DFT results

## α-cristobalite SiO2(101) with 4.9 F per nm², etch step (*O)2SiF2 + F(g) → (*O)SiF3 + *O• (F• breaking the Si-O back bond, from the Si side; once the site has reacted with 1 HF), 1.63 nm² cell
transition-state theory on ωB97M-V//r2SCAN+rVV10 results
remark: r2SCAN+rVV10 missed its lab check on barriers; a barrierless path may exist; a structure isn't fully relaxed; semilocal DFT tends to lower or remove radicals' barriers
log10 of the rate of crossing the barrier in s⁻¹ (from the gas at 1 Torr, per free site, 25 °C): 3.1
log10 of the rate of crossing the barrier in s⁻¹ (from the gas at 1 Torr, per free site, 250 °C): 3.5
log10 of the rate of crossing the barrier in s⁻¹ (from the gas at 1 Torr, per free site, 600 °C): 3.8